Calculated properties

[r2SCAN] Ir2B3 (P63/mmc), (10-12) surface: surface energy = 1.9 J/m2
[r2SCAN] lithium aluminum titanium oxide (LiAlTiO4) (P4322, No. 95), (110) surface plane: surface energy = 1.2 J/m2
[PBEsol] La-Mg-Co compound La2MgCo2 (Cmmm, No. 65), (041) surface plane: surface energy = 0.9 J/m2
[r2SCAN] Fe3Pd8 (C2/m), (113) surface: surface energy = 1.6 J/m2
[r2SCAN] vanadium gallium oxide (V3GaO) (Cmcm, No. 63), (001) surface plane: surface energy = 1.8 J/m2
[r2SCAN] Mn3Fe9Co (P1), (01-1) surface: surface energy = 2.5 J/m2
[r2SCAN] titanium tin oxide (Ti2SnO6) (Pnnm, No. 58), (210) surface plane: surface energy = 1.2 J/m2
[r2SCAN+rVV10] N6S5 (C2/c, No. 15), (010) surface plane: surface energy = 0.2 J/m2
[r2SCAN] Be8Sn7GeAs12P4 (P1, No. 1), (-121) surface plane: surface energy = 0.9 J/m2
[r2SCAN] Zr-Ti-Mo compound ZrTiMo (Imma, No. 74), (001) surface plane: surface energy = 2.2 J/m2
[r2SCAN+rVV10] calcium molybdenum oxide (Ca3MoO6) (R-3, No. 148), (11-20) surface plane (remark: may be polar): surface energy = 2.0 J/m2
[r2SCAN] gadolinium indium oxide (Gd3InO) (Pm-3m, No. 221), (111) surface plane: surface energy = 1.1 J/m2